amorphous HfO2 with 6.7 F per nm², reaction [C4H9S]* + Ru(tmm)(CO)3 → [C4H9S]Ru(tmm)(CO)2* + CO (Ru(tmm)(CO)3 = tricarbonyl(trimethylenemethane)ruthenium) at a full inhibitor layer of butanethiol (bound by BuSH + F* → C4H9S* + HF; 4.2 per nm²), 1.19 nm² cell by r2SCAN+rVV10 (remark: not checked against measurements; an unconfirmed saddle; one patch of a glass that a learned potential made; the slab has a lower form) -> apparent activation energy relative to the separated reactants 1.63 eV, ΔE‡ (from the adsorbed state) 2.32 eV
SiOCH model surface of methylated a-SiO2 (2.8 Si-CH3/nm², 1.4 OH/nm²), reaction CoCp(CO)2 → Co(C5H5)(CO)* + CO (CoCp(CO)2 = dicarbonyl(cyclopentadienyl)cobalt) at a full inhibitor layer of acetic acid (bound by AcOH + OH* → C2H3O2* + H2O; 0.7 per nm²), lateral cell area: 1.45 nm² by ωB97M-V//r2SCAN+rVV10 (remark: not checked against measurements; its electronic state is in doubt; one patch of a glass that a learned potential made; the slab may have a lower form) -> apparent activation energy relative to the separated reactants 0.87 eV, ΔE‡ (from the adsorbed state) 1.69 eV, ΔE‡ shift of the TS level by the inhibitor (inhibited − uninhibited, best site on each) -0.16 eV
amorphous Si3N4, surface groups: 4.3 NH2/nm² + 4.3 NH/nm², reaction N-H* + Hf(NMe2)4 → N-Hf(NMe2)3* + HNMe2 (Hf(NMe2)4 = tetrakis(dimethylamido)hafnium) at a full inhibitor layer of (3-aminopropyl)triethoxysilane (bound by APTES → SiC9H22NO3* + H*; 1.7 per nm²), lateral cell area: 1.16 nm² by optB88-vdW//r2SCAN+rVV10 (remark: not checked against measurements; an unconfirmed saddle; its edge-sharing tetrahedra may be unusually reactive; one patch of a glass that a learned potential made; the reference layer relaxed to a lower form; the slab has a lower form) -> apparent activation energy relative to the separated reactants -0.17 eV, ΔE‡ (from the adsorbed state) 1.10 eV, ΔE‡ shift of the TS level by the inhibitor (inhibited − uninhibited, best site on each) 0.77 eV
a-MoO3 with 4.1 OH/nm² (Mo native oxide model), reaction Ru(EtCp)2 → C14H17Ru* + H* (by C-H scission; Ru(EtCp)2 = bis(ethylcyclopentadienyl)ruthenium) at a full inhibitor layer of aniline (bound by aniline + OH* → C6H6N* + H2O; 2.7 per nm²), less one molecule per cell,, lateral cell area: 1.46 nm² by optB88-vdW//r2SCAN+rVV10 (remark: not checked against measurements; from a constrained structure, not a true saddle; its electronic state is in doubt; one patch of a glass that a learned potential made) -> apparent activation energy relative to the separated reactants 0.06 eV, ΔE‡ (from the adsorbed state) 1.31 eV, ΔE‡ shift of the TS level by the inhibitor (inhibited − uninhibited, best site on each) 0.18 eV
bare Mo(110), reaction MoF6 → MoF4* + F* + F* at a full inhibitor layer of butanal (bound by butanal → C4H7O* + ½ H2; 5.9 per nm²), less one molecule per cell,, 1.54 nm² cell by rev-vdW-DF2//r2SCAN+rVV10 (remark: not checked against measurements; from a constrained structure, not a true saddle; the inhibitors move aside, over an unknown barrier; the top may be a constrained point on the way into the layer) -> apparent activation energy relative to the separated reactants -0.77 eV
clean W(110) surface, reaction [C5H7O2]* + Hf(MeCp)2Me2 → Me* + [C5H7O2]Hf(MeCp)2Me* (Hf(MeCp)2Me2 = dimethylbis(methylcyclopentadienyl)hafnium) at a full inhibitor layer of acetylacetone (enol) (bound by Hacac → C5H7O2* + ½ H2; 2.7 per nm²), lateral cell area: 1.48 nm² by optB88-vdW//r2SCAN+rVV10 (remark: not checked against measurements; a higher saddle may lie on the way; an unconfirmed saddle) -> apparent activation energy relative to the separated reactants 1.83 eV, ΔE‡ (from the adsorbed state) 2.68 eV
bare TiN(100), reaction CCTBA → Co2(CO)5(C6H10)* + CO* (CCTBA = dicobalt hexacarbonyl tert-butylacetylene) at a full inhibitor layer of aniline (bound by aniline → C6H6N* + ½ H2; 4.5 per nm²), 1.78 nm² cell by optB88-vdW//r2SCAN+rVV10 (remark: not checked against measurements; from a constrained structure, not a true saddle) -> apparent activation energy relative to the separated reactants 4.37 eV, ΔE‡ (from the adsorbed state) 5.18 eV, ΔE‡ shift of the TS level by the inhibitor (inhibited − uninhibited, best site on each) 6.12 eV
clean Cu(111) surface, reaction [C6H6N]* + AlCl3 → Cl* + [C6H6N]AlCl2 at a full inhibitor layer of aniline (bound by aniline → C6H6N* + ½ H2; 5.4 per nm²), less one molecule per cell,, lateral cell area: 1.48 nm² by rev-vdW-DF2//r2SCAN+rVV10 (remark: not checked against measurements; a lower path may exist) -> apparent activation energy relative to the separated reactants 0.31 eV, ΔE‡ (from the adsorbed state) 1.16 eV